First-principles data

[r2SCAN] LuScC₃N₆ (R3, #146): photon energy at which the absorption coefficient reaches 10 μm⁻¹ = 3.682 eV, reflectance at 589 nm = 13.89 %, real refractive index (589 nm) = 2.188, k (589 nm) = 0.000, real refractive index (193 nm) = 1.909, k (193 nm) = 1.103